AlMe2(OiPr) adsorbed on bare amorphous InGaZnO4, adsorbed without dissociation, 0.86/nm² | r2SCAN+rVV10 (remark: one small patch, and a learned potential made the glass) | sum of the net atomic Bader charges over the adsorbate: 0.13 e | adsorption-induced vacuum level shift: -0.37 eV
SiMe3Cl adsorbed on fluorinated wurtzite ZnO(10-10), with 11.9 F per nm², coverage 0.75 per nm², intact | r2SCAN+rVV10 (remark: the surface is metastable, as it has a lower form; at best metastable, as a reacted form is lower in r2SCAN+rVV10; a bond of the surface opens) | sum of the net atomic Bader charges over the adsorbate: 0.14 e | adsorption-induced vacuum level shift: -1.29 eV
adsorbed SiCl₂I on Si-terminated tetragonal WSi₂(112) | rev-vdW-DF2 | Bader net charge Q_ads: -0.28 e | ΔΦ upon adsorption (1 adsorbate per 1.24 nm²): 0.33 eV | harmonic ν_max of the adsorbate: 530 cm-1
SiI2OC(CH3)(CHC(CH3)(O)) adsorbed on Ru/Si-terminated CsCl-type RuSi(110) | rev-vdW-DF2 | Bader net charge Q_ads: -0.24 e | ΔΦ upon adsorption (1 adsorbate per 1.7 nm²): -0.60 eV | harmonic ν_max of the adsorbate: 3059 cm-1
CF₃ on clean Co(0001), adsorbed without dissociation, 1.19/nm² | r2SCAN+rVV10 | sum of the net atomic Bader charges over the adsorbate: -0.54 e | adsorption-induced work function change: 0.35 eV | modulus of the adsorbate's Hirshfeld-projected spin magnetic moment: 0.05 μB
CCCC* on Al/Co-terminated CoAl(110) | rev-vdW-DF2 | Bader net charge Q_ads: -2.10 e | ΔΦ upon adsorption (1 adsorbate per 0.91 nm²): 0.11 eV | harmonic ν_max of the adsorbate: 1616 cm-1
ZrCl4 adsorbed on fluorinated β-Ga2O3(010), with 2.9 terminal F and 8.7 bridging F per nm², coverage 0.73 per nm², intact | r2SCAN+rVV10 (remark: the surface is metastable, as it has a lower form; a bond of the surface opens) | sum of the net atomic Bader charges over the adsorbate: 0.37 e | adsorption-induced vacuum level shift: 0.10 eV
HfBr₄ adsorbate on (2×1)-reconstructed diamond(100) terminated by one H per surface dimer atom, adsorbed without dissociation, 0.99/nm² | r2SCAN+rVV10 | sum of the net atomic Bader charges over the adsorbate: 0.00 e | adsorption-induced vacuum level shift: 0.01 eV
CH₃NH(ads) on NbSi₂(101̄2) with Si termination | rev-vdW-DF2 | Bader net charge Q_ads: -0.70 e | ΔΦ upon adsorption (1 adsorbate per 1.53 nm²): -0.47 eV | harmonic ν_max of the adsorbate: 3343 cm-1
Ti(CH3NCH2)(N(CH3)2) adsorbed on Si-terminated C54-TiSi2(111) | rev-vdW-DF2 | Bader net charge Q_ads: -0.63 e | ΔΦ upon adsorption (1 adsorbate per 1.36 nm²): -1.02 eV | harmonic ν_max of the adsorbate: 3007 cm-1
atomic O adsorbed on bare Ge(100), with buckled dimers (p(2×2)), coverage 0.78 per nm² | r2SCAN+rVV10 (remark: a bond of the surface opens) | sum of the net atomic Bader charges over the adsorbate: -1.25 e | adsorption-induced vacuum level shift: 0.05 eV | modulus of the adsorbate's Hirshfeld-projected spin magnetic moment: 0.00 μB
Rh(CH2CHCH2)3 adsorbed on Rh(111) precovered with 1.9 CH2CHCH2 per nm², 1.57 nm² cell | rev-vdW-DF2 | Bader net charge Q_ads: 0.01 e | work function change upon adsorption, ΔΦ: -0.58 eV | harmonic ν_max of the adsorbate: 3122 cm-1